GFN1-xTB (tight binding) run on InGa₃Al₂P₆ (#8), (100) in-plane biaxial strain of +0.8% finished: total energy per atom referenced to zero strain = 1.278 meV/atom, average in-plane normal stress (+ tensile, − compressive) = 1.130 GPa